DFT results

compound & space group & case & method & remark & result \\
\hline
Cd2SnPbP4 & I-4 & - & DFT (PBEsol) & - & E$_{form}$ 0.02 eV per atom \\
NiAs-type magnesium telluride & - & substitutional Be on the Mg site, 12.5% Be-doped & hybrid DFT (HSE06) & - & cell length a 4.218 angstrom; c-axis length 6.847 angstrom; average of the 6 shortest interatomic distances from the doping site 2.842 angstrom; ΔV$_{atom}$/V$_{atom}$ 0.944 % \\
cubic double perovskite BYNO(110) surface & - & 11.9-Å-thick slab & DFT (PBEsol) & - & ionization potential 5.28 eV \\
strontium bismuth sulfide SrBi$_2$S$_4$ & Cmcm, no. 63 & substitutional As on the S site (next to 4 Bi), 1/16 substitution & DFT (PBEsol) & doubtful: it relaxed to a cell whose proportions differ from the given one's by over 8% & total magnetic moment per cell 1 μ_B; maximum spin magnetic moment on a single atom 0.484 μ_B \\
Ag2ZnSiS4 & Pc & Hg substituting for Zn, 1 in 4 & r2SCAN+D3(BJ) & doubtful: it includes the strain energy of another functional's geometry & substitution energy 1.57 eV \\
titanium molybdenum aluminum nitride TiMoAlN & P-3m1, no. 164 & neutral missing Mo atom, relative to the pure elements, supercell of 32 atoms & SG4 & doubtful: it includes the strain energy of another functional's geometry & formation energy E$_f$ 0.68 eV \\
Zn3AsBr2I & Pm & neutral vacant Zn site (VZn) (next to 1 As, 1 Br and 2 I), 28-atom cell & hybrid DFT (HSE06) & - & calculated largest spacing between adjacent energy levels near the Fermi level 1.909 eV; calculated gap between the highest occupied and lowest unoccupied levels 1.909 eV \\
TiV intermetallic & P4/nmm, no. 129 & (001) facet, 19.3-Å-thick slab & hybrid DFT (HSE06) & - & E$_{vac}$ − E$_F$ 3.35 eV \\
ScTi$_7$Ni$_4$ intermetallic & Cm, no. 8 & two widely spaced dopants & SG4 & doubtful: it includes the strain energy of another functional's geometry & binding energy E$_b$ of the defect pair (negative for attraction) -0.430 eV \\
LaAg intermetallic & Pnma, no. 62 & - & DFT (r2SCAN) & - & density ρ 7.159 g/cm³; mean nearest-neighbor separation 3.084 angstrom; cell length a 7.739 angstrom; b 4.961 angstrom; c-axis length 5.963 angstrom; average distance from Ag to its 9 nearest neighbors 3.195 angstrom \\
lanthanum iron aluminum oxide La$_2$FeAlO$_6$ & C2/m, no. 12 & - & r2SCAN+rVV10 & not the ground state & maximum spin magnetic moment on a single atom 4.038 μ_B \\
zirconium niobium carbide Zr$_5$NbC$_6$ & C2/m, no. 12 & (010) facet, 14.7-Å-thick slab & DFT (r2SCAN) & - & DOS near E$_F$ (about ±0.2 eV) 0.254 states/eV per atom \\